DFT results

* aluminum nitride, phosphorus on the aluminum site (P(Al)), charge -1, spin 1/2, about Cs symmetry, nucleus: Al with 4 N at 1.87 to 1.90 Å, 5.81 Å from the atom with the most spin, mean of 2 alike: hybrid DFT (HSE06) (remark: this charge is never the stable one) ²⁷Al quadrupolar coupling constant 2.03 MHz, asymmetry of the EFG tensor 0.77, spin density integrated over the atom's Voronoi cell 0.002 electrons
* α-alumina, vacancy on the oxygen sublattice (V(O)), charge +1, spin 1/2, about C2 symmetry, nucleus: Al with 5 O at 1.84 to 1.95 Å, with the most spin, mean of 2 alike: PBEsol on HSE06 geometries ²⁷Al quadrupolar coupling constant 7.05 MHz, spin density integrated over the atom's Voronoi cell 0.210 electrons